crystal	space group	functional	net spin moment [μB/atom]
Rb2MgWO2(PO4)2	P1	r2SCAN meta-GGA	0.00
WSeS	P-3m1	r2SCAN+rVV10	0.00